DFT results

Within transition-state theory on r²SCAN+rVV10 (no better than guessing on published processes), the initial uptake of HfCl4 after the inhibitor methanesulfonic acid (100 Pa; a layer with a one-molecule gap in each cell wherever it stays) on pair of bare Cu(111) and, as its reference, amorphous SiO$_2$ with 4.1 OH/nm² (under 10 Pa of precursor) (remark: this method missed its lab check on sticking probabilities; first steps on ideal surfaces, not a film's selectivity; one patch of a glass that a learned potential made; the slab has a lower form; this approach missed its lab check on selectivity; uptake on Cu(111) is rough; uptake on SiO2 may be too low) is found to have a log10(R_Cu(111)/R_SiO$_2$) for uptake at 150 °C of 0.6 and a log10(R_Cu(111)/R_SiO$_2$) for uptake at 250 °C of 1.3.